With r²SCAN+rVV10, we obtain for VMnNi2Sb2 (space group P-4m2) a formation energy from the elements of -0.3 eV atom⁻¹.
With DFT (PBE), we obtain for half-Heusler LaAuPb a formation energy from the elements of -0.7 eV atom⁻¹.
With r²SCANh, we obtain for Ca2BN2Cl (space group R-3m, rhombohedral) a formation energy from the elements of -1.8 eV atom⁻¹.
With r²SCAN+rVV10, we obtain for Cs2Hg3Te4 (space group Ibam) a formation energy from the elements of -0.6 eV atom⁻¹.